{"formula": "PdSm₂BaO₅", "sg": "P4/mbm, tetragonal", "xc": "r²SCAN", "static ε_r": 23.0}
{"formula": "Mg₃GeTe₄", "sg": "I4̄2m, tetragonal", "xc": "r2SCAN and r2SCAN+rVV10", "static ε_r": 9.9}
{"formula": "Bi₂CaBa₂", "sg": "Cmc2₁, orthorhombic", "xc": "r2SCAN and r2SCAN+rVV10", "static ε_r": 14.9}
{"formula": "orthorhombic SrPbO3", "sg": "Pnma", "xc": "r²SCAN", "static ε_r": 21.3}
{"formula": "PtSnTe", "sg": "P213", "xc": "r²SCAN", "static ε_r": 36.9}
{"formula": "Ta₂Ca₄O₉", "sg": "P3̄c1, trigonal", "xc": "r²SCAN", "static ε_r": 12.5, "expt.": "Ta2Ca4O9 (phase not stated): static permittivity 22 (ceramic, at microwave frequency)"}
{"formula": "CaGa2P2", "sg": "P63/mmc", "xc": "r²SCAN", "static ε_r": 16.1}
{"formula": "PtNiBa₂O₆", "sg": "P3̄m1, trigonal", "xc": "r2SCAN+U", "static ε_r": 32.6}